DFT results

Crystal & Space group & Case & Functional & Result & measured \\
\hline
3C-SiC & #216 & under +1.5% shear between [110] and [001] & HSE06 & calculated min. direct gap 5.651 eV & unstrained SiC (cubic, F-43m): smallest direct gap = 6.0 eV (300 K) \\
trigonal SnAlBaH & #156 & in the unit cell of SrAlSnH & HSE06 & calculated min. direct gap 1.723 eV & - \\
rhombohedral AuKICl & #160 & - & LDA & calculated min. direct gap 3.027 eV & - \\
In5As4Sb & I-4m2 & +2.4% uniaxial strain along [001] & HISS+SOC & calculated min. direct gap 0.300 eV; strain energy 3.244 meV per atom; uniaxial stress (+ tensile, − compressive) 1.506 GPa & - \\
Rb2CaThO4 & P2/m & - & DD-r2SCANH+SOC & calculated min. direct gap 5.991 eV & - \\
monoclinic Bi$_2$S$_3$ & #14 & - & HISS & calculated min. direct gap 1.400 eV & Bi2S3 (Pnma): smallest direct gap = 1.7 eV (electrodeposited film) \\
monoclinic BiSbGeO$_5$ & #8 & uniaxial strain ∥ [001]: +1.6% & r2SCAN0 & calculated min. direct gap 4.787 eV; strain energy 1.409 meV per atom; uniaxial stress (+ tensile, − compressive) 1.911 GPa & - \\
monoclinic BiGaSr$_2$O$_6$ & #12 & - & HSE06 & calculated min. direct gap 1.822 eV & - \\
LiHfRhGe & F-43m & - & MS2 & calculated min. direct gap 2.041 eV & - \\
CdI2-type SiS$_2$ & #164 & (0001) in-plane biaxial strain of +3%, no out-of-plane cell relaxation & LDA & calculated min. direct gap 1.764 eV & - \\
monoclinic MoNa$_2$O$_2$Te$_2$ & #15 & - & HISS & calculated min. direct gap 2.030 eV & - \\
Bi2O2Se & I4/mmm & +3% biaxial strain in the (100) plane, other dimensions held & r2SCAN & calculated min. direct gap 1.334 eV & - \\